{"compound": "a free-standing (101) film of 6 cation layers cut from tetragonal (P42/nmc) ZrO2", "system": "indexed on a 3.6 × 3.6 × 5.2 Å cell, bare, doped with 1 Ta for Zr and 1 N for O per 45 Å² cell, dopants in the middle layers", "method": "r2SCAN on r2SCAN+rVV10 geometries", "remark": "not checked against measurements", "incorporation energy of Ta from monoclinic TaON, with monoclinic ZrO2 as by-product [eV per Ta]": 0.628, "magnitude of the doping-induced change in the vacuum-level step [eV]": 0.10}